Formula & Symmetry & Case & Theory & Result \\
\hline
IrTa$_{9}$ & C2/m & uniaxial strain ε = -1% along [010] & SevenNet-l3i5 (machine-learned potential) & strain energy 0.578 meV per atom; uniaxial stress (tension positive) -1.013 GPa \\
Ru$_{8}$Si & I4/mmm & uniaxial strain ε = +2.4% along [110] & GFN1-xTB (tight binding) & strain energy 5.735 meV per atom; uniaxial stress (tension positive) 4.956 GPa \\
PbSiGe$_{2}$ & Pmm2 & +1.5% equibiaxial strain in (001), other strain components zero & PET-OMat-S (machine-learned potential) & strain energy 4.188 meV per atom; mean biaxial stress (tension positive) 1.565 GPa \\
BiNaS$_{2}$ & I4$_{1}$/amd & uniaxial strain ε = -0.5% along [110] & r2SCAN & strain energy 0.124 meV per atom; uniaxial stress (tension positive) -0.366 GPa \\
ordered WS$_{0.5}$SeTe$_{0.5}$ & P3m1 & under biaxial strain of +1.6% in the (0001) plane & rev-vdW-DF2 & strain energy 6.546 meV per atom; mean biaxial stress (tension positive) 3.292 GPa \\
Sn$_{2}$Ge$_{5}$Te$_{7}$ & R$\bar{3}$m & uniaxial strain ε = -1% along [0001] & PET-OMAD-S (machine-learned potential) & strain energy 0.349 meV per atom; uniaxial stress (tension positive) -0.433 GPa \\
N & P$\bar{1}$ & +1.5% strain along [010], no Poisson relaxation & MACE-MPA-0+D3(BJ) (machine-learned potential) & strain energy 0.121 meV per atom; uniaxial stress (tension positive) 0.054 GPa \\
RbKCl2F12 & R-3 & -2% biaxial strain in the (11-20) plane & PET-OMat-S (machine-learned potential) & strain energy 1.382 meV per atom; mean biaxial stress (tension positive) -0.718 GPa \\
Hf$_{3}$GeO & Cmcm & uniaxial strain ε = -1.2% along [100] & PBEsol & strain energy 1.244 meV per atom; uniaxial stress (tension positive) -1.957 GPa \\
Ti$_{3}$C$_{2}$Si MAX phase & - & sheared by +1.5% between the [11$\bar{2}$0] and [0001] axes & CHGNet 0.3.0 (machine-learned potential) & strain energy 0.629 meV per atom; tangential stress 1.083 GPa \\
layered perovskite TiSr$_{2}$O$_{4}$ & - & +1.5% equibiaxial strain in (001), other strain components zero & rigid-ion Morse (force field) & strain energy 4.816 meV per atom; mean biaxial stress (tension positive) 3.545 GPa \\
α-Y$_{2}$Si$_{2}$O$_{7}$ & - & +1% strain along [001], no Poisson relaxation & PBEsol & strain energy 0.713 meV per atom; uniaxial stress (tension positive) 1.898 GPa \\